Calculated properties

Within r2SCAN+rVV10, C₁₈H₁₃BF₂N₂O₃ (space group P1̄) is found to have a per-atom electron population of the occupied C(2p) states of 2.7, an occupied C 2p band center relative to the valence band maximum of -4.93 eV, a per-atom electron population of the occupied H(1s) states of 0.7, an occupied H 1s band center relative to the valence band maximum of -5.86 eV, a per-atom electron population of the occupied B(2p) states of 1.1 and an occupied B 2p band center relative to the valence band maximum of -6.91 eV.
SnW₃(PO₄)₆ (space group P1) was studied in r2SCAN+U, where its per-atom electron population of the occupied Sn(5s) states equals 0.6, its occupied Sn 5s band center relative to the valence band maximum equals -10.48 eV, its per-atom electron population of the occupied Sn(5p) states equals 0.9, its occupied Sn 5p band center relative to the valence band maximum equals -7.74 eV, its per-atom electron population of the occupied W(5d) states equals 3.3 and its occupied W 5d band center relative to the valence band maximum equals -5.27 eV.
NiTiS2 (space group Pnma) was studied in DFT-r2SCAN, where its per-atom electron population of the occupied Ni(3d) states equals 8.8, its occupied Ni 3d band center relative to the Fermi level equals -2.20 eV, its per-atom electron population of the occupied Ti(3d) states equals 2.8, its occupied Ti 3d band center relative to the Fermi level equals -3.23 eV, its per-atom electron population of the occupied S(3p) states equals 4.6 and its occupied S 3p band center relative to the Fermi level equals -4.96 eV.
Hf₄C₂BiSb (space group P6̄m2) was studied in DFT-r2SCAN, where its per-atom electron population of the occupied Hf(5d) states equals 3.0, its per-atom electron population of the occupied C(2p) states equals 3.3, its occupied C 2p band center relative to the Fermi level equals -3.85 eV, its per-atom electron population of the occupied Bi(6s) states equals 1.7, its occupied Bi 6s band center relative to the Fermi level equals -11.79 eV and its per-atom electron population of the occupied Bi(6p) states equals 3.4.
Within DFT-r2SCAN, Sr2AuGe2Si (space group Fmmm) is found to have a per-atom electron population of the occupied Au(5d) states of 9.7, an occupied Au 5d band center relative to the Fermi level of -5.33 eV, a per-atom electron population of the occupied Ge(4s) states of 1.5, an occupied Ge 4s band center relative to the Fermi level of -9.02 eV, a per-atom electron population of the occupied Ge(4p) states of 3.4 and an occupied Ge 4p band center relative to the Fermi level of -2.97 eV.
Within DFT-r2SCAN, LuIrSi (space group Pnma) is found to have a per-atom electron population of the occupied Lu(5d) states of 2.3, an occupied Lu 5d band center relative to the Fermi level of -3.19 eV, a per-atom electron population of the occupied Lu(4f) states of 14, an occupied Lu 4f band center relative to the Fermi level of -4.54 eV, a per-atom electron population of the occupied Ir(5d) states of 8.0 and an occupied Ir 5d band center relative to the Fermi level of -3.35 eV.
CaHf₄N₆ (calcium hafnium nitride) (space group Cmcm) was studied in DFT-r2SCAN, where its per-atom electron population of the occupied Hf(5d) states equals 2.0, its occupied Hf 5d band center relative to the valence band maximum equals -3.04 eV, its per-atom electron population of the occupied N(2p) states equals 4.3 and its occupied N 2p band center relative to the valence band maximum equals -2.38 eV.
ScZr2Ir3 (space group P-3m1) was studied in DFT-r2SCAN, where its per-atom electron population of the occupied Sc(3d) states equals 1.8, its occupied Sc 3d band center relative to the Fermi level equals -3.27 eV, its per-atom electron population of the occupied Zr(4d) states equals 3.0, its occupied Zr 4d band center relative to the Fermi level equals -3.63 eV, its per-atom electron population of the occupied Ir(5d) states equals 8.0 and its occupied Ir 5d band center relative to the Fermi level equals -3.44 eV.